| formula | space group | system | functional | remark | result |
|---|---|---|---|---|---|
| gaseous Rh(iPr-amd)(C2H4) | - | name: (N,N'-diisopropylacetamidinato)(ethylene)rhodium | binary-encounter-Bethe (BEB) theory on Hartree-Fock orbitals with an ωB97M-V threshold | not checked against measurements | total electron-impact ionization cross section at 50 eV 33.5 Å²; total electron-impact ionization cross section at 70 eV 35.8 Å²; total electron-impact ionization cross section at 100 eV 35.1 Å²; total electron-impact ionization cross section at 200 eV 28.2 Å²; total electron-impact ionization cross section at 500 eV 16.7 Å²; total electron-impact ionization cross section at 1000 eV 10.2 Å² |
| clean amorphous Al<sub>2</sub>O<sub>3</sub> surface | - | C atom (bonded to 3 H, and to Al of the surface) of intact adsorbed InMe3, coverage = 0.90/nm2 | PBEsol ΔSCF on r2SCAN+rVV10 geometries | not checked against measurements; one small patch, and a learned potential made the glass; partly dissociated, with a bond stretched by over 18%; at best metastable, as a reacted form is lower | E<sub>B</sub>(C 1s) − E<sub>B</sub>(C 1s, C bonded to 3 H and In in gas-phase InMe3) -0.12 eV |
| clean InAs(110) | - | etch step *InCl2 + Cl2(g) → *InCl2-Cl + Cl (on 1 As) (Cl2 splitting its Cl-Cl bond; once the site has reacted with 2 Cl2), simulation cell with a 1.57 nm² cross-section parallel to the surface | rev-vdW-DF2//r2SCAN+rVV10 | not checked against measurements | adsorption energy before reaction (negative if bound) -0.66 eV; energy of reaction ΔE<sub>r</sub> for the same dissociation to the most energetically favorable product found (referenced to separated reactants, bonding not necessarily as written) -2.29 eV |
| In2O3 (Ia-3) with Si on 1.56% of the In sites (4.8×10²⁰ cm⁻³) | - | periodic array of neutral dopants, site beside 6 O, at the undoped r2SCAN lattice, site symmetry -3, no spin-orbit coupling | r²SCAN | the same calculation in HSE06 missed its lab check; another form is close in energy, and other methods may prefer it | computed change in E<sub>g</sub> on adding as many electrons to the undoped host in jellium -0.009 eV; absorption-edge upshift ΔE (undoped host + jellium, same electron concentration n) 0.846 eV; optical mass of the pristine host at the same free-electron density with compensating jellium 0.329 m_e; Drude plasma frequency of the pristine host with the same electron concentration and a uniform compensating background 1.41 eV |
| clean amorphous InGaZnO<sub>4</sub> surface | - | etch step (*Br)(*OH)GaBr2 → the surface without it + GaBr3(g) (GaBr3 leaving; once the site has reacted with 3 HBr), Ga center, neighbors before reaction O (1.93 Å), Br (2.28 Å), Br (2.28 Å) and Br (2.39 Å), scission of the 1.93 Å bond, 1.16 nm² cell | r2SCAN+rVV10 | not checked against measurements; it's only for a move to another site; one patch of a glass that a learned potential made | reaction energy, products adsorbed (before desorption) 0.06 eV |
| Sc at the Σ17 (530)[001] symmetric tilt grain boundary in bcc Mo | - | one solute atom per 0.87 nm² | r²SCAN | not checked against measurements | free surface segregation energy E<sub>seg</sub> (bulk Mo substitutional reference, most stable site on either fracture surface, exothermic negative) -1.70 eV |
| the gas-phase addition OsO4 + HF → OsO3(OH)F | - | - | transition-state theory with Eckart tunneling on PBE0-D3(BJ)//ωB97X-D3(BJ) | not checked against measurements; may be far slower at low pressure | log₁₀ of the second-order rate constant (cm³ molecule⁻¹ s⁻¹) in the infinite-pressure limit at 100 °C -24.5; log₁₀ of the second-order rate constant (cm³ molecule⁻¹ s⁻¹) in the infinite-pressure limit at 200 °C -21.9; log₁₀ of the second-order rate constant (cm³ molecule⁻¹ s⁻¹) in the infinite-pressure limit at 300 °C -20.3; log₁₀ of the second-order rate constant (cm³ molecule⁻¹ s⁻¹) in the infinite-pressure limit at 400 °C -19.1 |
| Pt(111) substrate under thermal ALD cycles of MeCpPtMe3 followed by HCHO | - | doses: 10 Pa for 2 s then 100 Pa for 10 s, with 5 s purges | a mean-field microkinetic model on optB88-vdW//rev-vdW-DF2 (worse than guessing on published processes) | this model missed its lab check; the model has no sink for the precursor's carbon, so any that stays limits growth; no growth of Pt, with solid C favoured; that may be false, as this functional puts deposition too far uphill | net growth per cycle of platinum at a deposition temperature of 100 °C 0.00 atoms/nm²; net growth per cycle of platinum at a deposition temperature of 200 °C 0.00 atoms/nm²; net growth per cycle of platinum at a deposition temperature of 300 °C 0.00 atoms/nm²; net growth per cycle of platinum at a deposition temperature of 400 °C 0.00 atoms/nm² |
| cubic PtAl | P2<sub>1</sub>3, #198 | freestanding NW (wire axis ∥ [100], D = 2.1 nm), 116 atoms per unit cell, composition Al<sub>58</sub>Pt<sub>58</sub> | PBEsol on rescaled r2SCAN geometries | this method missed its lab check on elements' work functions | electron work function 4.75 eV |
| hexagonal cadmium selenide | P6<sub>3</sub>mc, #186 | Na interstitial at the (0001) I2 stacking fault, +1 charge state, referenced to its preferred bulk site on the energetically favored side of the polar fault | r2SCAN (VASP) | not checked against measurements; uncertain by about 0.01 eV from the potential step across the fault | relative energy of the site coordinated by 6 Se and 3 Cd atoms, 12.3 Å from the fault centre towards the cation-terminated face 0.052 eV |
| SiH(CH<sub>3</sub>)<sub>3</sub>(ads) → SiH(CH<sub>3</sub>)<sub>2</sub>(ads) + CH<sub>3</sub>(ads) on Si-covered Ir(111), initial Si coverage 7.8 atoms nm⁻² | - | 1.03 nm² of surface per periodic cell | harmonic transition-state theory on optB88-vdW//rev-vdW-DF2 | the same calculation in rev-vdW-DF2 missed its lab check on clean surfaces' barriers; may be too fast, as any rise to the separated fragments isn't counted | 200 °C forward rate constant, log10(k/s⁻¹) -1.8; 300 °C forward rate constant, log10(k/s⁻¹) 0.6; 400 °C forward rate constant, log10(k/s⁻¹) 2.3; log10 of the reactive sticking coefficient at 300 °C -10.6 |
| Si(001)-(2×1):H surface | - | band of the Si-H stretch of SiH2 bonded to two Si (4 modes per cell) at the reacting site before the step H* + H* → H2(g) (with one atom from each of two neighbouring top atoms that aren't dimerised (SiH-H and SiH-H); each site atom also has an outer H), cell covering 2.4 square nanometres | r2SCAN+rVV10 | not checked against measurements | I<sub>IR</sub> per cell (E ⊥ surface) 26 km/mol |
| the gas-phase oxidative addition Ir(acac)(cod) + CH4 → IrH(acac)(CH3)(cod) | - | acac: acetylacetonate, cod: 1,5-cyclooctadiene | PW6B95-D3(BJ)//ωB97X-D3(BJ) | the same calculation in ωB97M-V missed its lab check on activation energies | enthalpy barrier at 298 K with respect to the free reactants on the singlet potential energy surface 140.6 kJ mol⁻¹ |
| hexagonal niobium nitride | P-6m2, #187 | one F atom captured by the N monovacancy, F coordinated by 6 Nb and 8 N, vacancy formation energy included, F from HF releasing H<sub>2</sub>, removed N referenced to elemental N | r2SCAN+rVV10 on rescaled r2SCAN geometries | not checked against measurements | energy of solution ΔE<sub>sol</sub> (ZPE not included) 4.11 eV; dissolution energy with r2SCAN zero-point correction 4.06 eV |
| Sb(N(CH<sub>3</sub>)<sub>2</sub>)3(g) + CH<sub>3</sub>OH(g) → Sb(N(CH<sub>3</sub>)<sub>2</sub>)2(CH<sub>3</sub>O)(g) + HN(CH<sub>3</sub>)<sub>2</sub>(g) | - | - | ωB97M-V//ωB97X-D3(BJ) | this method missed its lab check on activation energies | enthalpy barrier at 298 K with respect to the free reactants on the singlet potential energy surface 12.5 kJ mol⁻¹ |
| elementary step CH<sub>3</sub>NC(CH<sub>3</sub>)NCH<sub>2</sub>* → CH<sub>3</sub>NC(CH<sub>3</sub>)N* + CH<sub>2</sub>* over (Ni,Si)-terminated NiSi(010) indexed with b < a < c | - | - | RPBE//rev-vdW-DF2 | - | activation energy from the adsorbed reactant 1.30 eV; E<sub>TS</sub> − E(gas-phase reactant) -1.11 eV |